Computed values

one added water molecule (whole or as two hydroxyls) in amorphous InGaZnO4 of low density (4.75 g/cm³), at a site beside a void where it rests at charge 0 as two hydroxyls, with O bonded to Zn at 2.08 Å, Zn at 2.13 Å, Zn at 2.16 Å, and O bonded to Zn at 1.99 Å, In at 2.12 Å / r2SCAN (remark: a learned potential made the glass; not checked against measurements, and a related check on crystals missed; one site in one model) / relative energy of the two-OH form (intact molecule taken as zero) -0.92 eV